Zr$_{3}$Co$_{2}$Au in No. 123 by TM (remark: doubtful: the cells may be in different spin or electronic states, so their differences needn't come from the stated change) → density of states within about 0.4 eV of the Fermi level 0.862 states/eV per atom
Zr$_{2}$Ta$_{2}$AlC$_{3}$ in No. 156, Ge atom occupying a C lattice site ($\mathrm{Ge_{C}}$) (site 4 of 6), site fraction 1/24 by r²SCAN → density of states within about 0.4 eV of the Fermi level 0.326 states/eV per atom